Computed values

Q: What does r2SCAN+rVV10 give for the reaction O-H* + SiH3(NSi2H6) → O-SiH2(NSi2H6)* + H2 (first ligand exchange) on (101)-oriented alpha-cristobalite SiO$_2$ with a silanol number of 4.9 OH/nm2 (all single silanols) (periodic cell with a 1.63 nm² cross section) (remark: charges from the smooth valence density)?
A: The Bader charge of the reacting O atom at the transition state is -1.55 e and the Bader charge of the reacting Si atom at the transition state is 2.84 e.

Q: What does r2SCAN+rVV10 give for the reaction Hf(NMe2)4 → HfC8H24N4(H)* (in which the surface's O-H bond parts, with what it took from the surface in brackets; Hf(NMe2)4 = tetrakis(dimethylamido)hafnium) at a full inhibitor layer of hexamethyldisilazane (bound by SiMe3(NHSiMe3) + H* → SiC3H9* + SiC3H11N; 2.5 per nm²), less one molecule per cell, on amorphous HfO$_2$ film surface with an areal OH density of 6.7/nm² (lateral cell area: 1.19 nm²) (remark: one patch of a glass that a learned potential made)?
A: The Bader charge of the reacting O atom at the transition state is -1.34 e, the Bader charge of the reacting H atom at the transition state is 0.57 e and the Bader charge of the reacting N atom at the transition state is -1.23 e.